Ba4Au3Ga [Pmm2] by r²SCAN -> shear modulus 11.3 GPa, Young's modulus of elasticity 30.2 GPa, Poisson's ratio ν 0.33, density 7.35 g/cm3, bulk modulus of elasticity 29.5 GPa, universal anisotropy factor AU 0.22
As2 Ca2 Rh1 [C2/m] by r²SCAN -> shear modulus 36.9 GPa, Young's modulus of elasticity 92.5 GPa, Poisson's ratio ν 0.25, density 5.13 g/cm3, bulk modulus of elasticity 59.7 GPa, universal anisotropy factor AU 0.43
LaIrGeSi [Cmcm] by r²SCAN -> shear modulus 47.6 GPa, Young's modulus of elasticity 126 GPa, Poisson's ratio ν 0.32, density 8.93 g/cm3, bulk modulus of elasticity 119 GPa, universal anisotropy factor AU 0.24
1T-HfSe2 [P-3m1] by r2SCAN+rVV10 -> shear modulus 25.0 GPa, Young's modulus of elasticity 60.6 GPa, Poisson's ratio ν 0.21, density 7.38 g/cm3, bulk modulus of elasticity 28.7 GPa, universal anisotropy factor AU 3.8; vs experiment: density = 7.46 g/cm³
CsAgNpS3 [Cmcm] by r2SCAN+rVV10 -> shear modulus 23.5 GPa, Young's modulus of elasticity 58.0 GPa, Poisson's ratio ν 0.24, density 5.88 g/cm3, bulk modulus of elasticity 33.9 GPa, universal anisotropy factor AU 0.98
BaGeAs2 [I-42d] by r2SCAN+rVV10 -> shear modulus 21.5 GPa, Young's modulus of elasticity 55.9 GPa, Poisson's ratio ν 0.30, density 5.35 g/cm3, bulk modulus of elasticity 42.2 GPa, universal anisotropy factor AU 0.50
Sr3Mn4Ge4 [I-43m] by r²SCAN -> shear modulus 35.0 GPa, Young's modulus of elasticity 85.8 GPa, Poisson's ratio ν 0.23, density 5.16 g/cm3, bulk modulus of elasticity 52.0 GPa, universal anisotropy factor AU 0.36
Mn5 Ti4 V1 [P4/mmm] by r²SCAN -> shear modulus 55.8 GPa, Young's modulus of elasticity 138 GPa, Poisson's ratio ν 0.24, density 6.27 g/cm3, bulk modulus of elasticity 87.6 GPa, universal anisotropy factor AU 0.51
Sr5CaTe6 [C2/m] by r2SCAN+rVV10 -> shear modulus 23.8 GPa, Young's modulus of elasticity 58.9 GPa, Poisson's ratio ν 0.24, density 4.76 g/cm3, bulk modulus of elasticity 37.4 GPa, universal anisotropy factor AU 0.92
Fe2Pd8Te [C2/m] by r²SCAN -> shear modulus 39.6 GPa, Young's modulus of elasticity 110 GPa, Poisson's ratio ν 0.38, density 10.8 g/cm3, bulk modulus of elasticity 156 GPa, universal anisotropy factor AU 1.1
Sr2ZrSnO6 [P21/c] by r²SCAN -> shear modulus 88.6 GPa, Young's modulus of elasticity 225 GPa, Poisson's ratio ν 0.27, density 5.89 g/cm3, bulk modulus of elasticity 163 GPa, universal anisotropy factor AU 0.03
Ca1 Pt1 [P63/mmc] by r²SCAN -> shear modulus 30.7 GPa, Young's modulus of elasticity 80.7 GPa, Poisson's ratio ν 0.31, density 8.11 g/cm3, bulk modulus of elasticity 69.2 GPa, universal anisotropy factor AU 0.34
La4 O12 Zr3 [P-1] by r²SCAN -> shear modulus 60.3 GPa, Young's modulus of elasticity 159 GPa, Poisson's ratio ν 0.32, density 6.03 g/cm3, bulk modulus of elasticity 147 GPa, universal anisotropy factor AU 0.27
Bi2 In1 P2 Pd7 [I4/mmm] by r²SCAN -> shear modulus 35.7 GPa, Young's modulus of elasticity 97.1 GPa, Poisson's ratio ν 0.36, density 9.70 g/cm3, bulk modulus of elasticity 116 GPa, universal anisotropy factor AU 1.1
As3 Bi1 P2 Y6 [C2/m] by r2SCAN+rVV10 -> shear modulus 54.5 GPa, Young's modulus of elasticity 133 GPa, Poisson's ratio ν 0.22, density 5.71 g/cm3, bulk modulus of elasticity 80.8 GPa, universal anisotropy factor AU 0.62
Cu8 Zn1 [I4/mmm] by r²SCAN -> shear modulus 54.7 GPa, Young's modulus of elasticity 147 GPa, Poisson's ratio ν 0.34, density 9.09 g/cm3, bulk modulus of elasticity 157 GPa, universal anisotropy factor AU 1.9
Ru4 Y1 Zr1 [F-43m] by r²SCAN -> shear modulus 53.2 GPa, Young's modulus of elasticity 147 GPa, Poisson's ratio ν 0.38, density 9.54 g/cm3, bulk modulus of elasticity 205 GPa, universal anisotropy factor AU 0.24
CaSc3S4 [Cmmm] by r²SCAN -> shear modulus 58.5 GPa, Young's modulus of elasticity 145 GPa, Poisson's ratio ν 0.24, density 3.36 g/cm3, bulk modulus of elasticity 93.3 GPa, universal anisotropy factor AU 0.91
Ru1 Y2 Zn6 [P-3m1] by r²SCAN -> shear modulus 22.8 GPa, Young's modulus of elasticity 63.5 GPa, Poisson's ratio ν 0.39, density 7.12 g/cm3, bulk modulus of elasticity 95.2 GPa, universal anisotropy factor AU 18
CuC5N2H5I [P-1] by r2SCAN+rVV10 -> shear modulus 8.7 GPa, Young's modulus of elasticity 22.9 GPa, Poisson's ratio ν 0.32, density 2.87 g/cm3, bulk modulus of elasticity 16.2 GPa, universal anisotropy factor AU 7.4
Al1 Pd2 Sb1 Zr2 [I-42d] by r²SCAN -> shear modulus 59.9 GPa, Young's modulus of elasticity 155 GPa, Poisson's ratio ν 0.30, density 7.30 g/cm3, bulk modulus of elasticity 128 GPa, universal anisotropy factor AU 0.11
Mg3Ti2TaN6 [C2/m] by r²SCAN -> shear modulus 168 GPa, Young's modulus of elasticity 403 GPa, Poisson's ratio ν 0.20, density 6.00 g/cm3, bulk modulus of elasticity 220 GPa, universal anisotropy factor AU 0.21
Mg7 Zr1 [I4/mmm] by r²SCAN -> shear modulus 31.4 GPa, Young's modulus of elasticity 76.8 GPa, Poisson's ratio ν 0.22, density 2.43 g/cm3, bulk modulus of elasticity 46.3 GPa, universal anisotropy factor AU 1.6
F6 Ga1 Pd1 [P-1] by r²SCAN -> shear modulus 34.2 GPa, Young's modulus of elasticity 81.7 GPa, Poisson's ratio ν 0.20, density 5.00 g/cm3, bulk modulus of elasticity 41.2 GPa, universal anisotropy factor AU 3.5
La3MgN [Pm-3m] by r2SCAN+rVV10 -> shear modulus 36.7 GPa, Young's modulus of elasticity 91.3 GPa, Poisson's ratio ν 0.24, density 5.49 g/cm3, bulk modulus of elasticity 59.6 GPa, universal anisotropy factor AU 0.02
C1 Co1 Zr1 [P-62m] by r²SCAN -> shear modulus 130 GPa, Young's modulus of elasticity 330 GPa, Poisson's ratio ν 0.27, density 7.86 g/cm3, bulk modulus of elasticity 235 GPa, universal anisotropy factor AU 0.12
O9 Rb2 Si3 Th1 [P63/m] by r²SCAN -> shear modulus 30.2 GPa, Young's modulus of elasticity 76.6 GPa, Poisson's ratio ν 0.27, density 4.25 g/cm3, bulk modulus of elasticity 54.6 GPa, universal anisotropy factor AU 0.06
C2 La2 Mn1 [C2/m] by r²SCAN -> shear modulus 36.9 GPa, Young's modulus of elasticity 95.6 GPa, Poisson's ratio ν 0.30, density 6.50 g/cm3, bulk modulus of elasticity 76.9 GPa, universal anisotropy factor AU 0.81
Ga2 Pd1 Sc4 Zn1 [R-3m] by r²SCAN -> shear modulus 47.0 GPa, Young's modulus of elasticity 121 GPa, Poisson's ratio ν 0.28, density 5.52 g/cm3, bulk modulus of elasticity 93.1 GPa, universal anisotropy factor AU 0.88
MnTa2F12 [P-1] by r2SCAN+U+rVV10 -> shear modulus 14.4 GPa, Young's modulus of elasticity 35.5 GPa, Poisson's ratio ν 0.23, density 5.26 g/cm3, bulk modulus of elasticity 21.6 GPa, universal anisotropy factor AU 0.67
ordered Hg0.5Zn0.5Te [I-42d] by r2SCAN+rVV10 -> shear modulus 18.7 GPa, Young's modulus of elasticity 49.5 GPa, Poisson's ratio ν 0.33, density 6.94 g/cm3, bulk modulus of elasticity 47.6 GPa, universal anisotropy factor AU 0.92
Bi2 Ir1 [C2/m] by r2SCAN+rVV10 -> shear modulus 18.1 GPa, Young's modulus of elasticity 48.8 GPa, Poisson's ratio ν 0.35, density 13.1 g/cm3, bulk modulus of elasticity 48.0 GPa, universal anisotropy factor AU 3.8